| Crystal | Case | Theory | Remark | Thermochemical onset at 0 K [eV] |
|---|---|---|---|---|
| the gas-phase dissociative electron attachment e⁻ + NbF5(NH3) → NbF4(NH3)⁻ (as loosely held pieces) + F | - | B2GP-PLYP-D3(BJ)//ωB97X-D3(BJ) | not checked against measurements | 4.71 |
| dissociative attachment of a free electron to VH3 (gas phase, products VH2⁻ and H) | - | PBE0-D3(BJ)//ωB97X-D3(BJ) | not checked against measurements | 1.34 |
| gas-phase dissociative electron attachment e⁻ + AsH2(OEt) → AsH(OEt)⁻ + H | - | PBE0-D3(BJ)//ωB97X-D3(BJ) | not checked against measurements | 1.90 |
| gas-phase dissociative ionization e⁻ + EtPO3H2 → CH3CHP(O)(OH)2⁺ (rearranged) + H + 2 e⁻ | parent molecule: ethylphosphonic acid | B2GP-PLYP-D3(BJ)//ωB97X-D3(BJ) | not checked against measurements | 10.49 |